Simulation summary

Formula, System, Method, Remark, Sliding barrier ΔE [meV per unit cell], Areal sliding energy barrier [meV/Å^2]
stack of two identically oriented WS2 monolayers gliding from the AbA BcB to the AbA CaC arrangement, "out-of-plane pressure of 1 GPa, stacking labeled bottom to top, anions in uppercase", rev-vdW-DF2, not checked against measurements; this method probably binds layers somewhat too strongly, 21.31, 2.448